Simulation summary

Formula, Case, Method, Remark, Equilibrium defect charge for any Fermi-level position within the band gap of monolayer WSe2 [e]
"dangling bond on oxygen bridging two hafnium atoms, with hydrogen introduced, near the interface of an amorphous HfO2 film on a single layer of WSe2", "depth in a-HfO2 = 1.6 Å, relative to interface 1", HSE06+D3(BJ), one site in one model; shallow levels aren't counted; a lower structure may be missing, 0.00